According to LAK on r2SCAN geometries, an O atom (bonded to 2 In, 1 Ga and 1 Zn; 3.17 Å from the defect) at an O vacancy holding one H (charge -1; as H on metal; the missing O was bonded to 1 In, 1 Ga and 1 Zn; nearest metals In at 1.9 Å, Ga at 2.1 Å, Zn at 2.1 Å, Ga at 2.8 Å and Ga at 3.2 Å) in amorphous-phase InGaZnO4 (remark: such values missed their lab check; a learned potential made the glass; it may ionize in a larger cell; metals trap two of the electrons, and in HSE06 such forms are almost never as stable as charge +1) has a nuclear quadrupole coupling constant C_Q of ¹⁷O of -1.96 MHz.